crystal; system; method; remark; segregation energy referenced to the solute's lowest-energy site in bulk Cu (negative values favor segregation) [eV]
O diffusion along the Σ5(210)[001] STGB in fcc Cu; -; DFT-r2SCAN; this method missed its lab check; -1.14
N diffusing along the Cu(111)/TiN(111) CSL interface (Ti termination); 4:3 surface unit cells, twist angle 30°, in-plane strain in TiN of -2.4% and -2.4%; DFT-r2SCAN; "this method missed its lab check; an idealized interface"; -3.12
Ge diffusion along the coincidence interface of Cu(111) with Si-terminated 3C-SiC(111); matched at 13:9 surface cells, rotated by 13.9°, SiC strained by -1.4% and -1.4%; RPBE; "the same calculation in r2SCAN missed its lab check; an idealized interface"; -0.39
In diffusion along the coincident-site Cu(111)/TaN(0001) heterointerface (N-terminated, WC-type TaN); 4:3 surface unit cells, twist angle 30°, in-plane strain in TaN of -0.6% and -0.6%; DFT-PBEsol; "the same calculation in r2SCAN missed its lab check; an idealized interface"; -0.01